orthorhombic beryllium aluminum tin nitride BeAl2Sn2N4 in Pmc21
functional: r2SCAN+rVV10
cell volume per atom: 12.5 Å^3/atom

Cu5O4F in P-1
functional: DFT (r2SCAN)
largest atomic magnetic moment: 0.64 μB
μ_0M: 0.00 T
energy of the lowest non-ferromagnetic order relative to the ferromagnetic state: -31 meV per magnetic atom

tetragonal PH4Br (phosphonium bromide) in P4/nmm
functional: r2SCAN+rVV10
enthalpy of formation: -0.23 eV atom⁻¹
experiment: formation enthalpy = -127.6 kJ/mol (298 K)

monoclinic Rb2(NH2)Cl in P21/m
functional: r2SCAN+rVV10
cell volume per atom: 19.5 Å^3/atom

orthorhombic Cs2SiSb2 in Ibam
functional: DFT (r2SCAN)
modulus of rigidity: 6 GPa
Young modulus: 16 GPa

trigonal potassium aluminum iridium oxide KAl2IrO6 in P312
functional: r2SCAN+rVV10
ρ: 4.55 g cm⁻³
decomposition energy (negative if stable): 112 meV atom⁻¹
cohesive energy of the solid: 5.51 eV atom⁻¹

W6Ge in P4/nmm
functional: DFT (r2SCAN)
cell volume per atom: 15.7 Å^3/atom

trigonal copper zinc iron oxide CuZn2FeO4 in P-3m1
functional: DFT (r2SCAN)
compression modulus: 155 GPa